| Compound | System | Method | Remark | Result |
|---|---|---|---|---|
| rock salt Al0.67Sc0.33N with P on 4.17% of the anion sites | stress-free, one quasi-random Al32Sc16P2N46 cell | DFT-LDA | not checked against measurements | cell length a 4.226 Å |
| the reaction NH3* + Br* → NH2* + HBr* on Mo(321) precovered with 6.3 Br per nm² | 1.11 nm² cell | harmonic transition-state theory on r²SCAN+rVV10//rev-vdW-DF2 | the same calculation in rev-vdW-DF2 missed its lab check on clean surfaces' barriers; the layer rearranges into a higher form than its reference, and a lower one may exist | log10 of the forward rate constant in site⁻¹ s⁻¹ at 200 °C and unit coverages -5.2; log10 of the forward rate constant in site⁻¹ s⁻¹ at 300 °C and unit coverages -2.1; log10 of the forward rate constant in site⁻¹ s⁻¹ at 400 °C and unit coverages 0.1 |